Q: What does DFT (PBEsol) give for off-center B on Mo's site in MoSi2 (I4/mmm) (remark: not checked against measurements; only metastable, as the same atoms are lower as a pair)?
A: The formation energy above that of the most favorable B site, at the Si-rich extreme where the formation energy of a native defect falls to zero is 0.55 eV.